First-principles data

Within PBEsol ΔSCF on HSE06 geometries, an added N atom (bonded to 1 Ga at 1.91 Å, 2 Zn at 1.93 to 2.02 Å and 1 In at 2.09 Å; 2.2 Å into the amorphous InGaZnO4 from the interface) at an O vacancy with 2 N in place of 2 O beside it (charge 0; 1.3 Å into the amorphous InGaZnO4 from the interface) in a stack of amorphous InGaZnO4 capped with amorphous SiO2 (model no. 2) (remark: atoms' shifts narrowly missed their lab check; one small model of the interface; includes a wider rearrangement of the stack; atoms move off their sites) is found to have a N 1s core level to amorphous InGaZnO4 VBM energy separation (calibrated to one measured peak) of 395.72 eV. Within r2SCAN ΔSCF on r2SCAN+rVV10 geometries, an N atom (bonded to 2 C and Hf; one of 3 alike) of intact adsorbed Hf(NEtMe)4 on amorphous Al2O3 with 7.2 OH groups/nm² (adsorbate coverage of 0.45 per nm²) (remark: its lab check passed, but had no case like this; one small patch, and a learned potential made the glass; the surface is metastable, as it has a lower form; at best metastable, as a reacted form is lower) is found to have a N 1s core ionization energy (relative to the vacuum level of the surface with no adsorbate, calibrated using one experimental peak) of 402.88 eV.